First-principles data

MoO<sub>2</sub>Cl<sub>2</sub>* dissociation into MoOCl<sub>2</sub>* and O* on the Si-terminated (112) surface of tetragonal MoSi<sub>2</sub> with 8.1 preadsorbed Cl atoms per nm² (A = 1.24 nm²) was studied in r2SCAN+rVV10//rev-vdW-DF2 (remark: the same calculation in rev-vdW-DF2 missed its lab check on clean surfaces' barriers; the surface itself rearranges; the layer rearranges into a higher form than its reference, and a lower one may exist; it may split as it lands; the layer has a lower arrangement that the search missed; may include a further rebuilding of the surface), where its activation barrier from the adsorbed reactant equals 0.13 eV.

Within r2SCAN+rVV10//rev-vdW-DF2, splitting of chemisorbed CH<sub>3</sub>CH<sub>2</sub>CH<sub>2</sub>C into adsorbed CH<sub>3</sub>CH<sub>2</sub>CHC and a hydrogen adatom on Al-terminated θ-CuAl<sub>2</sub>(001) (remark: the same calculation in rev-vdW-DF2 missed its lab check; the surface itself rearranges) is found to have an activation barrier from the adsorbed reactant of 1.25 eV.

the reaction Me-amd* → CH3CNCH3* + CH3N* on Al/Sc-terminated Al3Sc(111) (Me-amd: N,N'-dimethylacetamidinate) was studied in RPBE//rev-vdW-DF2, where its activation barrier from the adsorbed reactant equals 0.35 eV.

dissociation of adsorbed cyclo[CCCH<sub>2</sub>CH<sub>2</sub>CH(O)CHCH<sub>2</sub>CH<sub>2</sub>] into cyclo[CCCH<sub>2</sub>CH<sub>2</sub>CCH(O)CH<sub>2</sub>CH<sub>2</sub>]* and H* on Ir(211) was studied in r2SCAN+rVV10//rev-vdW-DF2 (remark: the same calculation in rev-vdW-DF2 missed its lab check), where its activation barrier from the adsorbed reactant equals 0.82 eV.

the fragmentation of adsorbed SiIN(CH<sub>3</sub>)<sub>2</sub> into N(CH<sub>3</sub>)<sub>2</sub> and SiI adspecies on Si-terminated TaSi<sub>2</sub>(10-12) was studied in r2SCAN+rVV10//rev-vdW-DF2 (remark: the same calculation in rev-vdW-DF2 missed its lab check), where its activation barrier from the adsorbed reactant equals 0.45 eV.

the reaction Al(CH3CH(CH2)CH3)2* → Al(CH3CH(CH2)CH3)* + CH3CH(CH2)CH3* on Al-terminated RuAl(100) was studied in optB88-vdW//rev-vdW-DF2 (remark: the same calculation in rev-vdW-DF2 missed its lab check), where its activation barrier from the adsorbed reactant equals 0.56 eV.

the reaction Mo(N(CH3)2)* → Mo(CH3NCH2)* + H* on Si-terminated Mo3Si(110) was studied in r2SCAN+rVV10//rev-vdW-DF2 (remark: the same calculation in rev-vdW-DF2 missed its lab check; the barrier may be too low, as DFT didn't follow the whole path), where its activation barrier from the adsorbed reactant equals 0.90 eV.

the bond scission of adsorbed BHCl<sub>2</sub> that gives BCl<sub>2</sub>* and H* on cobalt (0001) was studied in rev-vdW-DF2 (remark: this method missed its lab check), where its activation barrier from the adsorbed reactant equals 0.27 eV and its energy of the transition state relative to the gas-phase reactant equals -1.39 eV.

Within optB88-vdW//rev-vdW-DF2, the reaction CH3CH2OH* → CH3CH2O* + H* on W(110) (remark: the same calculation in rev-vdW-DF2 missed its lab check) is found to have an activation barrier from the adsorbed reactant of 0.36 eV and an energy of the transition state relative to the gas-phase reactant of -0.65 eV.

Within optB88-vdW//rev-vdW-DF2, the reaction Ti(NH)* → TiN* + H* on N/Ti-terminated TiN(100) (remark: the same calculation in rev-vdW-DF2 missed its lab check; the barrier may be too low, as DFT didn't follow the whole path) is found to have an activation barrier from the adsorbed reactant of 0.77 eV.

the reaction SiH3* → SiH2* + H* on Si/Ti-terminated Ti5Si3(0001) was studied in optB88-vdW//rev-vdW-DF2 (remark: the same calculation in rev-vdW-DF2 missed its lab check; the program warned about an electronic state), where its activation barrier from the adsorbed reactant equals 0.58 eV.

the bond scission of adsorbed HCO that gives CH* and O* on molybdenum (111) was studied in r2SCAN+rVV10//rev-vdW-DF2 (remark: the same calculation in rev-vdW-DF2 missed its lab check), where its activation barrier from the adsorbed reactant equals 0.48 eV.

Within RPBE//rev-vdW-DF2, the reaction BH2OH* → BH2* + OH* on Ru(0001) is found to have an activation barrier from the adsorbed reactant of 1.40 eV and an energy of the transition state relative to the gas-phase reactant of 0.05 eV.

Within r2SCAN+rVV10//rev-vdW-DF2, the reaction Hhfac* → hfac* + H* on Rh(211) (Hhfac: hexafluoroacetylacetone (enol), hfac: hexafluoroacetylacetonate) (remark: the same calculation in rev-vdW-DF2 missed its lab check; the slab's lower magnetic state isn't used) is found to have an activation barrier from the adsorbed reactant of 0.97 eV and an energy of the transition state relative to the gas-phase reactant of -1.80 eV.

Within RPBE//rev-vdW-DF2, dissociation of adsorbed cyclo[C(O)CH<sub>2</sub>CHCHCHCH<sub>2</sub>CH<sub>2</sub>CH] into cyclo[C(O)CH<sub>2</sub>CHCHCHCHCH<sub>2</sub>CH]* and H* on Cu(111) is found to have an activation barrier from the adsorbed reactant of 0.87 eV.

Within optB88-vdW//rev-vdW-DF2, cleavage of hydrogen from surface-bound HN(CH<sub>3</sub>)<sub>2</sub>, with N(CH<sub>3</sub>)<sub>2</sub> and H both staying adsorbed, on Al<sub>3</sub>Ti(110) terminated by aluminum (remark: the same calculation in rev-vdW-DF2 missed its lab check) is found to have an activation barrier from the adsorbed reactant of 1.16 eV and an energy of the transition state relative to the gas-phase reactant of -0.01 eV.

the surface reaction IrF<sub>3</sub>* → IrF<sub>2</sub>* + F* on the Si-terminated IrSi(011) surface (axes b < a < c) was studied in RPBE//rev-vdW-DF2 (remark: further bonds break past the saddle), where its activation barrier from the adsorbed reactant equals 0.10 eV.

Within r2SCAN+rVV10//rev-vdW-DF2, the dissociation of adsorbed CH<sub>3</sub>CHCH<sub>2</sub> into adsorbed CH<sub>3</sub>CHCH and H on the Al/Rh-terminated RhAl(110) surface (remark: the same calculation in rev-vdW-DF2 missed its lab check) is found to have an activation barrier from the adsorbed reactant of 0.59 eV and an energy of the transition state relative to the gas-phase reactant of -0.60 eV.

the reaction C2H4* → 2 CH2* on Mo/N-terminated β-Mo2N(001) was studied in optB88-vdW//rev-vdW-DF2 (remark: the same calculation in rev-vdW-DF2 missed its lab check), where its activation barrier from the adsorbed reactant equals 1.46 eV and its energy of the transition state relative to the gas-phase reactant equals 0.05 eV.

the reaction CHCHCC* → C2H2* + C2* on Al/Ir-terminated IrAl(110) was studied in RPBE//rev-vdW-DF2, where its activation barrier from the adsorbed reactant equals 1.42 eV.

Within r2SCAN+rVV10//rev-vdW-DF2, scission of CH<sub>3</sub>OH* into CH<sub>3</sub>O* and H* on Si-terminated MnP-type RhSi(011) (cell axes ordered b < a < c) (remark: the same calculation in rev-vdW-DF2 missed its lab check) is found to have an activation barrier from the adsorbed reactant of 0.30 eV and an energy of the transition state relative to the gas-phase reactant of -0.74 eV.

the reaction CO* → C* + O* on Ni-terminated δ-Ni2Si(100) (axes b < a < c) was studied in RPBE//rev-vdW-DF2 (remark: the surface itself rearranges; a much lower path may exist), where its activation barrier from the adsorbed reactant equals 2.73 eV and its energy of the transition state relative to the gas-phase reactant equals 1.23 eV.

the reaction Ta((CH3)3CN)(N(CH3)2)2(NH)* → Ta((CH3)3CN)(HN(CH3)2)(N(CH3)2)N* on N-terminated ε-TaN(10-11) was studied in optB88-vdW//rev-vdW-DF2 (remark: the same calculation in rev-vdW-DF2 missed its lab check), where its activation barrier from the adsorbed reactant equals 1.17 eV.

Within RPBE//rev-vdW-DF2, cleavage of Al(CH<sub>3</sub>)I<sub>2</sub>* into AlI<sub>2</sub>* and CH<sub>3</sub>* on γ-TiAl(110) terminated by Al is found to have an activation barrier from the adsorbed reactant of 0.30 eV and an energy of the transition state relative to the gas-phase reactant of -0.70 eV.